DFT results

Sc3MgO (No. 156) was studied in DFT-r2SCAN, where its r2SCAN work of adhesion to Mg(0001) equals 1.85 J m-2 and its r2SCAN wetting ratio with Mg(0001) equals 1.52.
Within DFT-r2SCAN, Sc2B2O (No. 38) is found to have a r2SCAN work of adhesion to Mg(0001) of 1.43 J m-2 and a r2SCAN wetting ratio with Mg(0001) of 1.17.
Within DFT-r2SCAN, ZrBeSi (No. 194) (partner: Mg(0001)) is found to have a r2SCAN work of adhesion to Mg(0001) of 2.18 J m-2 and a r2SCAN wetting ratio with Mg(0001) of 1.79.
alpha-YAl3 was studied in DFT-r2SCAN, where its r2SCAN work of adhesion to Mg(0001) equals 1.75 J m-2, its r²SCAN-calculated excess energy per unit area of the interface with Mg(0001) equals 0.26 J m-2 and its r2SCAN wetting ratio with Mg(0001) equals 1.43.